DFT results

formula  case  theory  remark  log10(net TOF / s⁻¹) at 250 °C, without competing reactions  log10(net TOF / s⁻¹) at 400 °C, without competing reactions  log10(net TOF / s⁻¹) at 550 °C, without competing reactions
clean (110) surface of molybdenum  reaction [C5H7O2]* + MoO2Br2 → Br* + [C5H7O2]MoO2Br* at a full inhibitor layer of acetylacetone (enol) (bound by Hacac → C5H7O2* + ½ H2; 3.3 per nm²), 1.54 nm² supercell, gas pressure 10 Pa  transition-state theory on r2SCAN+rVV10  not checked against measurements; from a constrained structure, not a true saddle; the adsorbed precursor is ionized, so this holds only at about one per cell; the product can fall back, so it assumes a further step that takes 1 s; the true top may be higher; with estimated vibrations  -12.5  -13.0  -13.2